MgSc4In3 (space group Pmma), neutral In vacancy (site 3 of 3), 32-atom cell, from the pure elements / r2SCAN+D3(BJ)-ATM+SOC (remark: doubtful: it includes the strain energy of another functional's geometry) / defect formation energy 2.4 eV